Calculated properties

- Ca3PCl3 in Pm-3m, +3% biaxial strain in the (001) plane, other dimensions held: PET-MAD-S 1.6+D3(BJ) (machine-learned potential) strain energy 15.36 meV/atom, direction-averaged in-plane stress σ_ip (positive for tension) 2.921 GPa
- wurtzite AlN in P63mc, -2% biaxial strain in the (0001) plane: MEAM (force field) strain energy 9.847 meV/atom, direction-averaged in-plane stress σ_ip (positive for tension) -7.779 GPa
- calcite (CaCO3), +3% axial strain in the [0001] direction: PET-OMAD-S (machine-learned potential) strain energy 1.903 meV/atom, uniaxial stress (+ tensile, − compressive) 1.698 GPa
- Ti2Cd in No. 139, +1.6% (001) biaxial strain, out-of-plane dimension fixed: MACE-MPA-0 (machine-learned potential) strain energy 6.078 meV/atom, direction-averaged in-plane stress σ_ip (positive for tension) 3.179 GPa
- Ruddlesden-Popper Ba2SnO4, +0.8% axial strain in the [001] direction: DFT-PBEsol strain energy 0.449 meV/atom, uniaxial stress (+ tensile, − compressive) 1.251 GPa
- zincblende AlSb, -1.5% axial strain in the [001] direction: SCAN strain energy 1.046 meV/atom, uniaxial stress (+ tensile, − compressive) -0.871 GPa
- rutile-type RuO2, +1% strain along [110], no Poisson relaxation: GFN1-xTB (tight binding) strain energy 1.180 meV/atom, uniaxial stress (+ tensile, − compressive) 2.638 GPa
- wurtzite ZnO, +2.25% (0001) biaxial strain, out-of-plane dimension fixed: Tersoff (force field) strain energy 11.70 meV/atom, direction-averaged in-plane stress σ_ip (positive for tension) 6.755 GPa
- LiNO3 in R-3c, +2.4% biaxial strain in the (0001) plane, other dimensions held: PET-OMAD-S (machine-learned potential) strain energy 4.167 meV/atom, direction-averaged in-plane stress σ_ip (positive for tension) 2.728 GPa
- NaSbF6 in No. 225, -1.5% axial strain in the [111] direction: DFT (r2SCAN) strain energy 0.127 meV/atom
- α-B6O, -2% isotropic strain within the (0001) plane: PET-OMAD-S (machine-learned potential) strain energy 12.42 meV/atom, direction-averaged in-plane stress σ_ip (positive for tension) -14.18 GPa
- Mg2SiO4 in No. 227, +1.6% axial strain in the [001] direction: DFT-PBEsol strain energy 1.846 meV/atom, uniaxial stress (+ tensile, − compressive) 4.131 GPa
- wurtzite InN in No. 186, +1.5% isotropic strain within the (0001) plane: PBE+D4 strain energy 5.207 meV/atom, direction-averaged in-plane stress σ_ip (positive for tension) 3.422 GPa
- ZnTe in F-43m, +3% biaxial strain in the (001) plane: PET-OMAD-S (machine-learned potential) strain energy 9.300 meV/atom, direction-averaged in-plane stress σ_ip (positive for tension) 1.741 GPa
- 2H-SnS2 in P-3m1, -0.5% biaxial strain in the (0001) plane: PET-OMat-S+D3(BJ) (machine-learned potential) strain energy 0.607 meV/atom, direction-averaged in-plane stress σ_ip (positive for tension) -0.859 GPa
- fluorite-type SrCl2 in No. 225, +2% isotropic strain within the (001) plane: PBE+D3(BJ) strain energy 5.415 meV/atom, direction-averaged in-plane stress σ_ip (positive for tension) 1.514 GPa